Calculated properties

Cd4Te2SeS (space group P-42m) by PBE → hole eff. mass (directional harmonic avg.) 0.130 mₑ, polycrystalline shear modulus in the Voigt-Reuss-Hill approximation 13.87 GPa, Hill-averaged Young's modulus 37.32 GPa, maximum zone-centre phonon frequency ω_max of the modelled cell 224.2 1/cm, excess enthalpy over a mechanical mixture of P-43m Cd4Se3S and P-43m Cd4Te3S 8.015 meV/atom, Poisson's ratio (Hill) 0.346
HfTeS2 (space group P21/m) by r²SCAN+rVV10 (remark: doubtful: it includes the strain energy of another functional's geometry) → heat of formation -1.3 eV/atom